Calculated properties

Crystal  System  Functional  Result
the first transition state in the aqueous oxidation of the Si-Si bond of SiF-Si at a corner of a ten-atom cage cut from silicon and capped with H, as on a (111) face (a cluster model of silicon) by peracetic acid with HF  3 further explicit waters, etchant at 1 mol/L, its parts already together, multistep oxidation; at this point: Si-O forms and 3 H transfers  ωB97M-V/SMD//B3LYP-D4  Si-Si Wiberg bond order (bond to the leaving group) 0.95; intrinsic atomic orbital charge on the central Si 0.66 e; intrinsic atomic orbital charge on the leaving Si 0.20 e; Si-O Wiberg bond order (forming bond) 0.22
monoclinic HfO2  carbon–lithium defect pair (C_O–Li_i), charge 0, spin 1/2, on the O site with 4 Hf at a mean 2.20 Å, about C1 symmetry, nucleus: C with 1 Li at 2.09 Å and 4 Hf at 2.17 to 2.31 Å, part of the defect and with the most spin  hybrid DFT (HSE06)  isotropic ¹³C hyperfine coupling a 30.2 MHz; axial ¹³C hyperfine coupling b (A∥ = a + 2b) 58.4 MHz; net spin on the atom (in its Voronoi cell) 0.696 electrons; net s spin on the atom (in its PAW sphere) 0.016 electrons; net p spin on the atom (in its PAW sphere) 0.333 electrons